DFT results

With PET-MAD-S 1.6 (machine-learned potential), we obtain for hexagonal TaHfInC (P-6m2) a shear modulus (Hill average) of 79.69 GPa, a Young's modulus (Hill average) of 197.2 GPa, an elastic constant C11 of 230.6 GPa, an elastic constant C12 of 68.90 GPa, an elastic constant C13 of 78.40 GPa and an elastic constant C33 of 213.4 GPa.

Calculations on orthorhombic InAlB2P4 (Pmm2) with DFT (PBEsol) yield a shear modulus (Hill average) of 64.92 GPa, a Young's modulus (Hill average) of 162.3 GPa, a Poisson's ratio (Hill average) of 0.250, a Vickers hardness (empirical estimate) of 9.803 GPa and a longitudinal speed of sound in a polycrystal of 7.360 km/s.

With SevenNet-0 (machine-learned potential), we obtain for hexagonal Ba3B2Hf3O12 (P-62m) a shear modulus (Hill average) of 51.48 GPa, a Young's modulus (Hill average) of 136.9 GPa, an elastic constant C11 of 227.2 GPa, an elastic constant C12 of 87.95 GPa, an elastic constant C13 of 84.23 GPa and an elastic constant C33 of 241.1 GPa.

Calculations on tetragonal Sc2MnAgC (P4/mmm) with MACE-MPA-0 (machine-learned potential) yield a shear modulus (Hill average) of 47.18 GPa, a Young's modulus (Hill average) of 116.8 GPa, a Poisson's ratio (Hill average) of 0.238, a longitudinal speed of sound in a polycrystal of 4.970 km/s, a transverse speed of sound in a polycrystal of 2.913 km/s and an elastic Debye temperature of 383.1 K.

Calculations on MgPb3Sn2Te6 (C2/m) with PET-OMAD-S (machine-learned potential) yield a shear modulus (Hill average) of 22.81 GPa, a Young's modulus (Hill average) of 58.37 GPa, a Poisson's ratio (Hill average) of 0.279, a longitudinal speed of sound in a polycrystal of 3.200 km/s, a transverse speed of sound in a polycrystal of 1.770 km/s and an elastic Debye temperature of 186.2 K.

Calculations on rhombohedral barium hexafluoridoplatinate(IV) (R-3m) with SevenNet-l3i5 (machine-learned potential) yield a shear modulus (Hill average) of 18.36 GPa, a Young's modulus (Hill average) of 48.46 GPa, an elastic constant C11 of 61.03 GPa, an elastic constant C12 of 32.17 GPa, an elastic constant C13 of 30.51 GPa and an elastic constant C33 of 104.9 GPa.

Calculations on orthorhombic RbCuZnSe2 (Cmme) with DFT (PBEsol) yield a shear modulus (Hill average) of 9.79 GPa, a Young's modulus (Hill average) of 25.78 GPa, a highest zone-centre vibration of the computed cell of 312.9 cm⁻¹, a Poisson's ratio (Hill average) of 0.316, a longitudinal speed of sound in a polycrystal of 2.714 km/s and a transverse speed of sound in a polycrystal of 1.407 km/s.

Calculations on SrCaHf2O6 (Pmc21) with DFT (PBEsol) yield a shear modulus (Hill average) of 94.03 GPa, a Young's modulus (Hill average) of 236.7 GPa, a Poisson's ratio (Hill average) of 0.259, a longitudinal speed of sound in a polycrystal of 6.245 km/s and a transverse speed of sound in a polycrystal of 3.564 km/s.

Calculations on trigonal Pd4TeSe7 (P3m1) with PET-OMAD-S (machine-learned potential) yield a shear modulus (Hill average) of 21.86 GPa, a Young's modulus (Hill average) of 59.49 GPa, a highest zone-centre vibration of the computed cell of 221.8 cm⁻¹, an energy of mixing from PdTe2 and PdSe2 in the P-3m1 structure of 2.437 meV/atom, a Poisson's ratio (Hill average) of 0.361 and a longitudinal speed of sound in a polycrystal of 3.593 km/s.

With PET-MAD-S 1.6 (machine-learned potential), we obtain for orthorhombic InAl2NP2 (Imm2) a shear modulus (Hill average) of 52.89 GPa, a Young's modulus (Hill average) of 134.3 GPa, a Poisson's ratio (Hill average) of 0.270, a Vickers hardness (empirical estimate) of 7.986 GPa, a longitudinal speed of sound in a polycrystal of 6.729 km/s and a transverse speed of sound in a polycrystal of 3.778 km/s.

Calculations on Li2LaGaO4 (I-42m) with MACE-MPA-0 (machine-learned potential) yield a shear modulus (Hill average) of 46.28 GPa, a Young's modulus (Hill average) of 121.2 GPa, an elastic constant C11 of 223.1 GPa, an elastic constant C12 of 68.43 GPa, an elastic constant C13 of 76.27 GPa and an elastic constant C33 of 114.2 GPa.

With PET-OMat-S (machine-learned potential), we obtain for La2Zn4AlGa3 (C222) a shear modulus (Hill average) of 40.62 GPa, a Young's modulus (Hill average) of 102.0 GPa, a Poisson's ratio (Hill average) of 0.255, a longitudinal speed of sound in a polycrystal of 4.386 km/s, a transverse speed of sound in a polycrystal of 2.516 km/s and an elastic Debye temperature of 306.2 K.

Calculations on orthorhombic Ca2MgVO4 (Cmmm) with PET-OMat-S (machine-learned potential) (remark: not the ground state) yield a shear modulus (Hill average) of 80.26 GPa, a Young's modulus (Hill average) of 198.0 GPa, a highest zone-centre vibration of the computed cell of 536.8 cm⁻¹, an energy of mixing from Mg3VO4 and Ca3VO4 in the Cmmm structure of 87.84 meV/atom, a Poisson's ratio (Hill average) of 0.234 and a longitudinal speed of sound in a polycrystal of 7.890 km/s.

With MACE-MPA-0+D3(BJ) (machine-learned potential), we obtain for monoclinic MgCdZn2Se2S2 (C2) a shear modulus (Hill average) of 21.02 GPa, a Young's modulus (Hill average) of 56.57 GPa, a highest zone-centre vibration of the computed cell of 343.7 cm⁻¹, an energy of mixing from MgCdZn2Se4 and MgCdZn2S4 in the I-42m structure of 5.545 meV/atom, a Poisson's ratio (Hill average) of 0.345 and a longitudinal speed of sound in a polycrystal of 4.510 km/s.

Calculations on cubic V6PtGa (Pm-3) with PET-OMat-S (machine-learned potential) yield a shear modulus (Hill average) of 75.83 GPa, a Young's modulus (Hill average) of 199.9 GPa, an elastic constant C11 of 338.6 GPa, an elastic constant C12 of 105.2 GPa, an elastic constant C44 of 56.43 GPa and a Poisson's ratio (Hill average) of 0.318.

With PET-OMAD-S (machine-learned potential), we obtain for tetragonal ZrTiAg2Si4 (P4mm) a shear modulus (Hill average) of 67.78 GPa, a Young's modulus (Hill average) of 172.7 GPa, an elastic constant C11 of 201.8 GPa, an elastic constant C12 of 129.4 GPa, an elastic constant C13 of 82.25 GPa and an elastic constant C33 of 172.6 GPa.